First-principles data

Q: What does DFT-r2SCAN give for O vacancy with added F near the amorphous Al₂O₃/amorphous InGaZnO₄ interface (a-Al₂O₃ side of interface 2, d = 0.4 Å) (remark: one site in one model; includes a wider rearrangement of the stack; an unsure charge correction; a lower structure may be missing; not checked against measurements)?
A: The binding energy (positive if bound) relative to interstitial F 4.2 Å into the amorphous Al₂O₃, Fermi level at the VBM of amorphous InGaZnO₄ is 1.37 eV, the Eb (positive if bound) vs. interstitial F 4.2 Å into amorphous Al₂O₃, EF at mid-gap of amorphous InGaZnO₄ is 1.37 eV and the energy to release F to an interstitial site 4.2 Å into amorphous Al₂O₃, Fermi level at the CBM of amorphous InGaZnO₄ is 1.37 eV.